Computed values

We ran a mean-field microkinetic model on r2SCAN+rVV10//rev-vdW-DF2 (worse than guessing on published processes) on Co(tmeda)Cl2/SiH2I2 thermal ALD of CoSi2 on Si-terminated CoSi2(111) (doses: 10 Pa for 2 s then 100 Pa for 10 s, with 5 s purges, tmeda: tetramethylethylenediamine) (remark: this model missed its lab check; growth from the precursor alone may be false; the precursor already loosens a ligand as it lands; the model has no sink for the precursor's carbon, so any that stays limits growth; some by-products' volatility is assumed; saturation is unsure, as dense layers rebuild the surface; self-limited growth, off the film's composition) and found that its net GPC (Co, 400 °C) is 0.52 atoms/nm² and its net GPC (Si, 400 °C) is 0.53 atoms/nm².
When CoSi growth by thermal ALD from cobalt acetylacetonate, Co(acac)2, followed by SiH4 on a CoSi(100) surface terminated by both Co and Si (doses: 10 Pa for 2 s then 100 Pa for 10 s, with 5 s purges, acac: acetylacetonate) is calculated with a mean-field microkinetic model on r2SCAN+rVV10//rev-vdW-DF2 (worse than guessing on published processes) (remark: this model missed its lab check; growth from the precursor alone may be false; the model has no sink for the precursor's carbon, so any that stays limits growth; the precursor may be bound too weakly, as this method favours another spin; the slab's lower magnetic state isn't used; no growth of CoSi, with solid SiO2 favoured; that may be false, as this functional puts deposition too far uphill), the net GPC (Co, 400 °C) is 0.00 atoms/nm² and the net GPC (Si, 400 °C) is 0.00 atoms/nm².